First-principles data

a free-standing (001) film of 6 cation layers cut from θ (C2/m) Al2O3 (indexed on a 11.8 × 2.9 × 5.6 Å cell, in-plane lattice relaxed, with areas as cut, bare) was studied in HSE06 on r²SCAN+rVV10 geometries (remark: not checked against measurements), where its surface energy (mean of both faces) equals 1.86 J/m². Within RPBE//rev-vdW-DF2, the reaction Mo(PF<sub>3</sub>)<sub>6</sub>(g) + 2 SiH<sub>4</sub>(g) → MoSi<sub>2</sub>(s) + 6 PF<sub>3</sub>(g) + 4 H<sub>2</sub>(g), per Mo(PF<sub>3</sub>)<sub>6</sub> consumed (remark: this method missed its lab check, putting depositions too far uphill) is found to have a reaction free energy with each gas at 1 bar (200 °C) of -4.99 eV, a reaction free energy with each gas at 1 bar (300 °C) of -6.01 eV and a reaction free energy with each gas at 1 bar (400 °C) of -7.03 eV. Within LAK ΔSCF on r²SCAN geometries, an In atom (with a share of the trapped electrons; neighbours O at 2.18, 2.19 and 2.36 Å; nearest metal Zn at 3.01 Å; 2.35 Å from the defect) at an O vacancy holding one H (charge -1; as H on metal; the missing O was bonded to 4 In; nearest metals In at 1.9 Å, In at 2.1 Å, In at 2.4 Å, In at 2.9 Å and Ga at 3.5 Å) in amorphous oxide with a metal composition of In:Ga:Zn = 3:2:1 (remark: not checked against measurements; a learned potential made the glass; it may ionize in a larger cell; metals trap two of the electrons, and in HSE06 such forms are almost never as stable as charge +1; without the cell's charged background, about 0.2 eV higher per unit of positive charge) is found to have a core-level In 3d binding-energy shift (relative to its element's mean in the defect-free film) of -1.02 eV. Within r²SCAN+rVV10, 6-atom Mg cluster on the Al(111) surface (lowest flat-lying form) is found to have a shortest Mg-Mg distance within the cluster of 3.04 Å, a shortest distance to a surface Al atom of 2.79 Å, a net Hirshfeld spin moment on the cluster of 0.0 μB and an adhesion energy against the free cluster frozen in this shape (positive if bound) of 7.49 eV. A Zr<sub>Al</sub>-Ca<sub>Al</sub> pair in wurtzite aluminum nitride in #186 (charge +1, spin 1/2, about C1 symmetry, nucleus: Al with 4 N at 1.85 to 1.90 Å, 1.9 Å from the atom with the most spin, the lower in isotropic coupling's size of 2 such) was studied in DD-PBE0 on HSE06 geometries, where its quadrupole coupling eQVzz/h of ²⁷Al equals 5.93 MHz and its net spin on the atom (in its Voronoi cell) equals -0.004 electrons. Within PBEsol ΔSCF on r²SCAN+rVV10 geometries, a surface Ru atom (bonded to 9 Ru, and to O of the adsorbate; level with the adsorbate-free surface's top heavy atom; one of 2 alike) beside intact adsorbed Si(nPr)(OMe)3 on bare Ru(0001) (coverage 0.63 per nm²) (remark: its lab check passed, but had no case like this) is found to have a core-level Ru 3d5/2 binding energy (from the Fermi level, calibrated to one measured line) of 279.82 eV and a core-level Ru 3d5/2 binding-energy shift (relative to the substrate's own line) of -0.18 eV. Within DFT (r2SCAN), near-interfacial V_O defect containing 2 added H atoms, a-HfO<sub>2</sub> on a-InGaZnO<sub>4</sub> (2.0 Å into the amorphous InGaZnO4 from interface 2) (remark: one site in one model; a nearby site is lower; a lower state of another sort isn't counted; a lower structure may be missing; the passivant doesn't stay bonded at the defect; not checked against measurements) is found to have a binding energy (positive if bound) relative to 2 separate atoms of interstitial H 5.8 Å into the amorphous InGaZnO4 (Fermi level at the VBM of amorphous InGaZnO4) of -1.06 eV, a binding energy (positive if bound) relative to 2 separate atoms of interstitial H 5.8 Å into the amorphous InGaZnO4 (Fermi level at mid-gap of amorphous InGaZnO4) of -1.06 eV and a binding energy (positive if bound) relative to 2 separate atoms of interstitial H 5.8 Å into the amorphous InGaZnO4 (Fermi level at the CBM of amorphous InGaZnO4) of -1.06 eV. Within B3LYP-D4/C-PCM, Si(OH)<sub>3</sub>–SiH<sub>2</sub>PH<sub>2</sub> in an aqueous environment (before any attack on the bond shown by the dash) is found to have a Si-Si distance (bond to the leaving group) of 2.340 Å. Within DFT (r2SCAN), a Zn atom (neighbours O at 1.81, 1.90 and 1.94 Å; nearest metal Zn at 2.70 Å; 2.26 Å from the defect) at interstitial H (charge +1; as a hydroxyl; nearest metals Zn at 2.3 Å, Zn at 2.4 Å, Zn at 2.6 Å, Zn at 2.7 Å and Zn at 2.8 Å) in a-In-Zn-O (cation ratio In:Zn = 1:5) (remark: such values missed their lab check; a learned potential made the glass; includes a lasting rearrangement of the glass) is found to have a quadrupole coupling C_Q of ⁶⁷Zn of 56.3 MHz and a field-gradient asymmetry η of 0.53. Within ωB97M-V//ωB97X-D3(BJ), the homogeneous gas reaction in which IrH(CO)<sub>3</sub> oxidatively adds CH<sub>3</sub>OH to afford IrH<sub>2</sub>(CH<sub>3</sub>O)(CO)<sub>3</sub> is found to have a Eckart tunneling factor at the highest transition state (100 °C) of 5.1, a Eckart tunneling factor at the highest transition state (200 °C) of 2.5, a Eckart tunneling factor at the highest transition state (300 °C) of 1.8 and a Eckart tunneling factor at the highest transition state (400 °C) of 1.5. Within ωB97M-V//r²SCAN+rVV10, the ligand transfer F* + TiCl4 → Cl* + TiFCl3, which hands Cl to a top Zr atom (originally bonded to 5 F and 3 O; already with 1 Cl in place of as many F) on fluorinated (-111)-oriented slab of monoclinic ZrO<sub>2</sub> with 18.0 × 10¹⁴ fluorine atoms per cm² (1.33 nm² cell) (remark: r2SCAN+rVV10 missed its lab check on barriers; the saddle may be that of another motion; the starting surface has a lower form; the surface is metastable, as it has a lower form) is found to have an activation barrier (from the adsorbed state) of 0.21 eV, a transition-state energy (relative to the separated reactants) of -0.32 eV and a reverse barrier (from an intermediate) of 0.15 eV. Within RPBE on rescaled r²SCAN geometries, the point defect He<sub>i</sub> in purple gold in #225 (most stable site, He next to 8 Al and 6 Au, He taken from He gas) (remark: not checked against measurements) is found to have a solution energy (without zero-point energy) of 1.14 eV and a solution energy (with zero-point energy from r2SCAN) of 1.23 eV.